DFT results

At the r2SCAN+rVV10 level, the band of the bend of CH bonded to two C (mixed with the skeletal bend at C bonded to two C and Si; the 6th highest in wavenumber of 7 such; one mode per cell) at the reacting site after the step O-H* + SiPh(OMe)3 → O-SiPh(OMe)2* + MeOH on (101) surface of α-cristobalite SiO$_2$ with 4.9 Q³ silanols/nm² (cell area 1.6 nm²) (remark: not checked against measurements; the product may have lower forms) shows a surface-normal component of the infrared intensity per cell of 1.8 km/mol.

According to r2SCAN+rVV10, the band of the antisymmetric Si-H stretch of SiH3 bonded to Ge (4 modes per cell) at the reacting site after the step Si2H6(g) → SiH3* + SiH3* (at neighbouring atoms of two dimers in one row (bare Ge and bare Ge)) on Si(001)-2×1 with all other surface sites capped by H (cell area 2.4 nm²) (remark: not checked against measurements; this method's intensities are noisy on Si and Ge, and weak ones by twofold or more; the product may have lower forms) has a surface-normal component of the infrared intensity per cell of 27 km/mol.